Simulation summary

Compound	Symmetry	Functional	Remark	ΔE_mix vs. I41/amd YVO4 and I41/amd YTaO4 [meV/atom]
Y2TaVO8	I-4m2	vdW-DF-C09	doubtful: it includes the strain energy of another functional's geometry	1.824